Computed values

r2SCAN predicts that the (1 1 0) surface of tetragonal FeCo2Ni2 [I4mm, tetragonal] (5.2 Å film) has a magnetic moment per atom of 1.67 μB per atom.